Formula, Symmetry, Case, Functional, Mass density [g/cm³], Mean nearest-neighbour distance [angstrom], Unit cell dimension a [angstrom], c lattice constant [angstrom], Average distance d_avg from Zr to the 12 nearest atoms [angstrom], Average distance d_avg from Hf to the 12 nearest atoms [angstrom]
HfZrIn6, I4mm, 1 + 1 superlattice, r²SCAN, 8.978, 3.054, 4.318, 19.02, 3.167, 3.152